compound & case & functional & remark & result \\
\hline
surface-hydroxylated m-HfO$_{2}$($\bar{1}$11) (2.3 OH_t and 2.3 OH_br per nm²) & surface O atom (bonded to Mo of the adsorbate; accepting an H bond from O; 1.4 Å above the adsorbate-free surface's top heavy atom) beside the adsorbed product of the step O-H* + MoF6 → O-MoF5* + HF, coverage 0.76 per nm² & r2SCAN ΔSCF on r2SCAN+rVV10 geometries & its lab check passed, but had no case like this; the product may have lower forms & initial-state term of ΔE$_{B}$(O 1s) relative to the substrate line 1.80 eV \\
a-HfO$_{2}$ on a-In$_{3}$GaZn$_{2}$O$_{8}$ & O atom (bonded to 1 H at 0.99 Å, 1 Ga at 2.08 Å, 1 In at 2.27 Å and 1 Hf at 2.33 Å; bonded to the added H; 2.0 Å into the amorphous In3GaZn2O8 from the interface) at N on O's site with added H (charge +3; spin moment 1 μB; 1.8 Å into the amorphous In3GaZn2O8 from the interface) in a stack & PBEsol ΔSCF on HSE06 geometries & atoms' shifts narrowly missed their lab check; one small model of the interface; includes a wider rearrangement of the stack; atoms move off their sites; a lower structure may be missing & O 1s binding energy shift due to initial-state effects, relative to the line averaged over the interior of the amorphous In$_{3}$GaZn$_{2}$O$_{8}$ before the defect is introduced 1.34 eV; final-state shift ΔE$_{FS}$(O 1s) vs. the mean line inside a-In$_{3}$GaZn$_{2}$O$_{8}$ without the defect 0.49 eV \\
hydroxyl-covered hexagonal La$_{2}$O$_{3}$(0001) bearing 10.0 OH groups per square nanometer & surface O atom (bonded to H and 2 La, and to Hf of the adsorbate; level with the adsorbate-free surface's top heavy atom) beside the adsorbed product of the step O-H* + O-Hf(NMe2)3* → (O)2Hf(NMe2)2* + HNMe2 (earlier: Hf(NMe2)4 binds at O-H and loses NMe2 as HNMe2), coverage 0.83 per nm² & r2SCAN ΔSCF on r2SCAN+rVV10 geometries & its lab check passed, but had no case like this; one of several forms of this termination; the surface is metastable, as it has a lower form; the substrate's O line converged slowly; the product may have lower forms & initial-state term of ΔE$_{B}$(O 1s) relative to the substrate line 1.45 eV \\
OH-terminated m-ZrO$_{2}$($\bar{1}$11) (4.5 bridging OH nm⁻²) & O atom (bonded to Ru; accepting an H bond from O; one of 2 alike) of intact adsorbed RuO4, coverage 0.75 per nm² & r2SCAN ΔSCF on r2SCAN+rVV10 geometries & its lab check passed, but had no case like this; a bond of the surface opens & initial-state term of ΔE$_{B}$(O 1s) relative to the substrate line 2.18 eV \\
(001)Si/SiO$_{2}$ structure (model no. 2) & O atom (bonded to 2 Si at 1.62 to 1.64 Å with an angle of 144°; 3.5 Å from the defect's centre; 2.8 Å into the Si from the interface) at a regular Si-Si bond with added H (charge 0; spin moment 1 μB; 1.8 Å into the Si from the interface) in a stack & PBEsol ΔSCF on HSE06 geometries & atoms' shifts narrowly missed their lab check; one small model of the interface; atoms move off their sites; the passivant doesn't stay bonded at the defect; the named bond stays whole, and another breaks; includes this model's interface dipole & O 1s binding energy shift due to initial-state effects, relative to the line averaged over the interior of the amorphous SiO$_{2}$ before the defect is introduced -0.12 eV; final-state shift ΔE$_{FS}$(O 1s) vs. the mean line inside a-SiO$_{2}$ without the defect -1.46 eV \\
(101)-oriented α-cristobalite SiO$_{2}$ with a single-silanol surface concentration of 4.9 × 10¹⁴ cm⁻² & O atom (in C9H17HfN2O3; bonded to 2 O) of the adsorbed product of the step O-Hf(C5H5)(NMe2)2* + O3 → O-Hf(C5H5)(NMe2)(NMeCH2-OOOH)* (earlier: HfCp(NMe2)3 binds at O-H and loses NMe2 as HNMe2), coverage 0.61 per nm² & r2SCAN ΔSCF on r2SCAN+rVV10 geometries & not checked against measurements; the product may have lower forms & initial-state part of the O 1s shift (relative to O bonded to 2 O in gaseous O3) -4.41 eV \\
a-Al$_{2}$O$_{3}$ on a-InGaZnO$_{4}$ & O atom (bonded to 1 Ga at 1.78 Å and 2 Zn at 1.95 to 1.96 Å; 4.0 Å from the defect's centre; 1.3 Å into the amorphous InGaZnO4 from the interface) at an O vacancy with added N (charge +2; spin moment 1 μB; 2.6 Å into the amorphous InGaZnO4 from the interface) in a stack & PBEsol ΔSCF on HSE06 geometries & atoms' shifts narrowly missed their lab check; one small model of the interface; includes a wider rearrangement of the stack; atoms move off their sites & O 1s chemical shift due to initial-state effects, relative to the same atom in the defect-free system 0.91 eV; O 1s ΔBE, final-state part (with defect minus without, same atom) 0.15 eV \\
Si$_{0.5}$Ge$_{0.5}$(100) with OH and H coadsorbed at the Si and Ge sites, respectively, of every dimer, on alternate sides of the row & O atom (in O2; bonded to O, and to Si of the surface; one of 2 alike) of reacted O2 (inserted into a surface Si-Si bond), coverage 0.82 per nm² & r2SCAN ΔSCF on r2SCAN+rVV10 geometries & not checked against measurements; one random arrangement of the alloy; other products may be lower & initial-state term of ΔE$_{B}$(O 1s) relative to O attached to 2 H in H$_{2}$O gas 1.26 eV \\
amorphous Al2O3 with 7.2 F per nm² & O atom (bonded to O and Al of the surface) of adsorbed atomic O, coverage 0.90 per nm² & r2SCAN ΔSCF on r2SCAN+rVV10 geometries & its lab check passed, but had no case like this; one small patch, and a learned potential made the glass; the surface is metastable, as it has a lower form; a bond of the surface opens & initial-state term of ΔE$_{B}$(O 1s) relative to the substrate line 0.79 eV \\
clean TiN(100) slab & O atom (bonded to H and C; donating an H bond to N) of intact adsorbed EtCOOH, coverage 0.86 per nm² & r2SCAN ΔSCF on r2SCAN+rVV10 geometries & not checked against measurements; at best metastable, as a reacted form is lower & initial-state part of the O 1s shift (relative to O bonded to H and C in gaseous EtCOOH, after adding the adsorbate-free surface's work function) -0.25 eV \\
dimerized Si(100) (2×1) fully covered by OH/H pairs, one per dimer, with the OH groups in line along one side of the row & O atom (in O3Ru; bonded to Ru, and to Si of the surface; accepting an H bond from O) of reacted RuO4 (split into O2Ru (on Si) and 2 × O (on Si)), coverage 0.85 per nm² & r2SCAN ΔSCF on r2SCAN+rVV10 geometries & not checked against measurements; other products may be lower & ΔBE_initial(O 1s) vs. O bonded to Ru in RuO$_{4}$(g) -3.19 eV \\
a-HfO$_{2}$ on a-SiO$_{2}$ & O atom (bonded to 3 Hf at 2.04 to 2.09 Å; 2.2 Å from the defect's centre; 5.2 Å into the amorphous HfO2 from the interface) at an O vacancy (charge +1; spin moment 1 μB; 5.5 Å into the amorphous HfO2 from the interface) in a stack & PBEsol ΔSCF on HSE06 geometries & atoms' shifts narrowly missed their lab check; one small model of the interface & O 1s chemical shift due to initial-state effects, relative to the same atom in the defect-free system 0.42 eV; O 1s ΔBE, final-state part (with defect minus without, same atom) -0.12 eV \\
amorphous Al2O3 on amorphous InGaZn4O7 & O atom (bonded to 2 Al at 1.84 to 1.94 Å and 2 Zn at 2.04 to 2.09 Å; 3.1 Å from the defect's centre; 0.1 Å into the amorphous Al2O3 from the interface) at C on O's site with added H (charge 0; spin moment 1 μB; 1.4 Å into the amorphous InGaZn4O7 from the interface) in a stack & PBEsol ΔSCF on HSE06 geometries & atoms' shifts narrowly missed their lab check; one small model of the interface; includes a wider rearrangement of the stack; a lower structure may be missing & O 1s chemical shift due to initial-state effects, relative to the same atom in the defect-free system 0.09 eV; O 1s ΔBE, final-state part (with defect minus without, same atom) -0.16 eV \\
pristine bixbyite-type Y$_{2}$O$_{3}$(111) & O atom (in ClMoO2; bonded to Mo, and to Y of the surface) of reacted MoO2Cl2 (split into ClMoO2 (on O and Y) and Cl (on Y)), coverage 0.52 per nm² & r2SCAN ΔSCF on r2SCAN+rVV10 geometries & its lab check passed, but had no case like this; other products may be lower & initial-state term of ΔE$_{B}$(O 1s) relative to the substrate line 1.28 eV \\
hydroxylated wurtzite ZnO(0001), with 5.6 bridging OH per nm² & O atom (in C2H5O3Zn; bonded to O and C) of the adsorbed product of the step O-ZnEt* + O3 → O-Zn(CH2CH2-OOOH)* (earlier: ZnEt2 binds at O-H and loses Et as C2H6), coverage 0.92 per nm² & r2SCAN ΔSCF on r2SCAN+rVV10 geometries & not checked against measurements; the slab has an unscreened polarization field; the product may have lower forms & initial-state (IS) contribution to the O 1s core-electron binding energy (CEBE) shift from O bound to another O atom in gaseous O$_{3}$ -2.26 eV \\
clean GaAs(110) slab & O atom (bonded to H and C; donating an H bond to O) of intact adsorbed acetylacetone (enol), coverage 0.74 per nm² & r2SCAN ΔSCF on r2SCAN+rVV10 geometries & not checked against measurements & initial-state part of the O 1s shift (relative to O bonded to H and C in gaseous Hacac) 1.74 eV \\